Crystal  Case  Method  Remark  Energy relative to the bulk rutile (P42/mnm) phase and free HCl at 0 K [meV per cation]  Energy of the crystal that it was cut from relative to the bulk rutile (P42/mnm) phase [meV per cation]
freestanding (100) film of orthorhombic TiO2 (brookite, space group Pbca) with a thickness of 6 cation layers  indices for (a, b, c) = (9.2, 5.4, 5.1) Å, 1 HCl(ads) per 28 Å² on each side  LDA on r2SCAN+rVV10 geometries  not checked against measurements; these methods wrongly put other TiO2 phases below rutile  61.3  -31.7